First-principles data

cubic perovskite GeO<sub>3</sub>Pb, uniaxially strained by -2% along [001] by DFT (PBEsol) → mass per unit volume 9.675 g/cc, mean NN distance 2.066 Å, minimum distance from Ge to its nearest neighbors 1.882 Å, maximum first-shell Ge–neighbour separation r<sub>max</sub> 1.933 Å, average strain perpendicular to the loading direction 0.661 %; vs expt.: unstrained GeO3Pb (phase not stated): density 6.54 g/cm³ (single crystal)
ferroelectric orthorhombic HfO<sub>2</sub> by DFT (PBEsol) → mass per unit volume 10.70 g/cc, mean NN distance 2.054 Å, lattice parameter a 5.205 Å, unit-cell parameter b 4.998 Å, lattice parameter c 5.021 Å, ⟨d⟩ from the Hf site to its 7 NNs 2.133 Å; vs expt.: HfO2 (phase not stated): density 10.108 g/cm³ (X-ray diffraction)
GaN<sub>3</sub>Sc<sub>2</sub> (space group P-3m1) by DFT (PBE) → mass per unit volume 5.100 g/cc, mean NN distance 2.210 Å, lattice parameter a 3.161 Å, lattice parameter c 7.588 Å, ⟨d⟩ from the Ga site to its 6 NNs 2.183 Å
Ru2PtNi (space group P3m1) by DFT (PBE) → mass per unit volume 13.84 g/cc, mean NN distance 2.589 Å, lattice parameter a 2.724 Å, lattice parameter c 8.517 Å, ⟨d⟩ from the Pt site to its 12 NNs 2.726 Å